Calculated properties

crystal; symmetry; case; functional; remark; result
Hg2Zn4STe5; Cm; neutral Hg vacancy (next to 1 S and 3 Te), 36-atom cell, from the pure elements; DFT-r2SCAN; -; formation energy 1.73 eV
GaAlAs2; Imm2; (100) surface, 5.6 Å film; DFT-r2SCAN; -; "mean distance to the nearest neighbour 2.410 Å; distance between the film's outermost nuclei 6.506 Å; shortest distance between two atoms 2.354 Å"
La8SbP3Te4; R-3m; neutral Sb-on-Te antisite (site 2 of 2), 32-atom cell, from the pure elements; DFT-PBEsol; -; formation energy 0.97 eV
RbLiCd3O4; Cm, no. 8; neutral oxygen vacancy defect (site 1 of 4), 27-atom cell, μ_i = μ_i(pure element); TM; doubtful: it includes the strain energy of another functional's geometry; formation energy 2.94 eV
InBiO2; -; (10-10) film, about 9 Å thick (on the ordered crystal's own axes); DFT-HSE06; -; density of states within about 0.2 eV of the Fermi level 0.132 states/eV per atom
CdO; I4/m, no. 87; neutral cadmium vacancy defect, periodic cell with 24 atoms; MGGAC; -; calculated gap between filled and empty levels 0.000 eV
V2MoMn; P4/mmm; neutral V-on-Mn antisite, 32-atom cell; DFT-HSE06; -; density of states within about 0.4 eV of the Fermi level 0.490 states/eV per atom
MgHfIr2; P4/mmm, no. 123; substitutional cadmium impurity at the magnesium site, substitution level 1/8; DFT-r2SCAN; -; "lattice constant a 3.228 Å; lattice constant c 6.220 Å; mean distance from the doped site to its 14 nearest neighbours 2.962 Å; change in volume per atom 0.667 %"